Simulation summary

Crystal  Space group  System  Method  Remark  Result
Zr2Se  #194  Te_Se center, 1 in 8  r²SCAN  -  substitution energy E_sub 1.4 eV
Ta6AlGe  #200  neutral Al_Ge center, 32-atom cell, from the pure elements  HSE  doubtful: it includes the strain energy of another functional's geometry  ΔEf 0.4 eV
TaVGe  #62  (010) surface plane, 5.1 Å film  r²SCAN  -  surface energy 2.6 J/m²
ordered Hf0.5Zr0.5Cl4  #3  -  DFT-LDA  doubtful: it includes the strain energy of another functional's geometry  E_f -2.0 eV/atom